Calculated properties

SCAN run on TiTaO4 (Pmn21, #31), on the lattice of TiVO4 finished: max. atomic spin moment m_s = 0.338 μ_B
DFT (r2SCAN) run on Ag4V3CoO8 (C2/m, #12) finished: max. atomic spin moment m_s = 2.630 μ_B
optB88-vdW run on NaMn2InTe4 (I-42m, #121) finished: max. atomic spin moment m_s = 4.247 μ_B
PBE+D3(BJ) run on TiMo2ReS8 (P3m1, #156) finished: max. atomic spin moment m_s = 0.474 μ_B
DFT (PBE) run on WTi3O8 (Cmmm) finished: max. atomic spin moment m_s = 0.164 μ_B
DFT (PBE) run on TiYSc2O6 (R32, #155) finished: max. atomic spin moment m_s = 0.791 μ_B
DFT (PBE) run on Mo4Co3 (R3, #146), at 10 GPa finished: max. atomic spin moment m_s = 0.194 μ_B
DFT (PBE) run on Y8Fe5B12 (Imm2) finished: max. atomic spin moment m_s = 2.110 μ_B